crystal & space group & method & mean Bader charge (Ti) [e] & mean Bader charge (Nb) [e] & mean Bader charge (Ni) [e] \\
\hline
TiNbNi₂ & P4/mmm & DFT-r2SCAN & 1.37 & 0.82 & -1.09 \\